{"formula": "GaLi2BSe4", "sg": "I-4", "xc": "SCAN+rVV10", "mh* (harmonic average over directions) [mₑ]": 0.449}
{"formula": "CaPbF4", "sg": "I41/amd", "xc": "HSE06", "remark": "without LO-TO splitting", "highest Γ-point phonon frequency [cm-1]": 359}
{"formula": "ordered HfAs0.5P0.5", "sg": "R3m", "xc": "MACE-MPA-0 (machine-learned potential)", "mean atomic volume [Å^3/atom]": 19}
{"formula": "RuW2C2N", "sg": "Amm2", "xc": "HSE06", "DOS within ~0.2 eV of EF [states/eV per atom]": 0.216}
{"formula": "Ni2MoVZr2Hf2", "sg": "I4mm", "xc": "PBEsol", "bulk modulus [GPa]": 146}
{"formula": "Bi3InAg4Sb4", "sg": "Pm", "xc": "SG4", "mean atomic volume [Å^3/atom]": 24}
{"formula": "SnPdSe4", "sg": "C2/m", "xc": "HSE06+D3(BJ)", "calculated VBM–CBM gap [eV]": 0.2}
{"formula": "LaPd2Ga", "sg": "R-3m", "xc": "PBEsol", "DOS within ~0.2 eV of EF [states/eV per atom]": 0.546, "mean carrier speed at the Fermi energy [10⁵ m/s]": 5.356, "Voigt–Reuss–Hill shear modulus [GPa]": 31.51, "aggregate Young's modulus Y (VRH) [GPa]": 85.07, "elastic constant C11 [GPa]": 159.8, "elastic constant C12 [GPa]": 79.39}
{"formula": "ordered Mg0.6Zn0.4Te", "sg": "I-4m2", "xc": "r2SCAN", "remark": "without LO-TO splitting", "highest Γ-point phonon frequency [cm-1]": 298}
{"formula": "TiMnF6", "sg": "R-3", "case": "lattice fixed to that of MnNiF6", "xc": "r2SCAN", "maximum spin magnetic moment on a single atom [μ_B]": 4.326}
{"formula": "ordered In0.8Al0.2As0.4Sb0.6", "sg": "Imm2", "xc": "HSE06", "calculated VBM–CBM gap [eV]": 0.4}
{"formula": "In6Cd2Sr2O12Te", "sg": "Fmm2", "xc": "PBEsol", "E_f [eV per atom]": -1.5}
{"formula": "Rh2Ta", "sg": "P63/mmc", "xc": "r2SCAN", "mean atomic volume [Å^3/atom]": 15}
{"formula": "PtLa2Ge", "sg": "Amm2", "xc": "PET-OMat-S (machine-learned potential)", "bulk modulus [GPa]": 68}
{"formula": "ordered Cs0.75Rb1.25Se", "sg": "Pm", "xc": "PET-OMAD-S (machine-learned potential)", "Voigt–Reuss–Hill shear modulus [GPa]": 3.77, "aggregate Young's modulus Y (VRH) [GPa]": 10.32, "ν (Hill average)": 0.367, "longitudinal wave velocity of the polycrystalline aggregate [km/s]": 2.129, "polycrystalline transverse sound velocity [km/s]": 0.975, "θD from elastic constants [K]": 95.81}
{"formula": "MgTiNi2", "sg": "Fm-3m", "xc": "SCAN", "mean atomic volume [Å^3/atom]": 13}